{"compound": "SnPb3O4", "space_group": "#107", "method": "SCAN", "CBM effective mass [m0]": 0.32}
{"compound": "Ge3Si3N8", "space_group": "#146", "system": "+3% shear strain between [0001] and [11-20]", "method": "DFT-PBEsol", "CBM effective mass [m0]": 0.36}
{"compound": "Pb3CdSSe3", "space_group": "R3m", "method": "DFT-PBE", "CBM effective mass [m0]": 0.14}
{"compound": "SrPbTi2O6", "space_group": "#44", "system": "+3% uniaxial strain along [001]", "method": "DFT-r2SCAN", "CBM effective mass [m0]": 0.86}